* BaTiRhP2 (I-4m2), (100) face, film 3.9 angstroms in thickness: BEEF-vdW calculated electronic band gap 0.00 eV
* Cs2RbCrF6 (Fm-3m): vdW-DF calculated electronic band gap 2.65 eV
* LaYIrGa (Amm2), (010) surface, 8.3 Å film: HISS calculated electronic band gap 0.00 eV
* MgZn2 (C2/c), (001) face, film 9.6 angstroms in thickness: DFT (LDA) calculated electronic band gap 0.00 eV [lab value: bulk MgZn2 (phase not stated): band gap 0 eV (metallic, no gap)]
* Ta2Ni3 (P4/nmm), (110) face, film 8.9 angstroms in thickness: hybrid DFT (HSE06) calculated electronic band gap 0.00 eV
* KAu3Sn3 (Pmmn), (100) surface, 7.0 Å film: HSE12s calculated electronic band gap 0.00 eV
* RbSr2BiO5 (Immm), (100) face, film 8.5 angstroms in thickness: hybrid DFT (HSE06) calculated electronic band gap 2.77 eV
* LaFe2PN (Cmcm), (100) face, film 3.7 angstroms in thickness: r2SCAN+rVV10 calculated electronic band gap 0.00 eV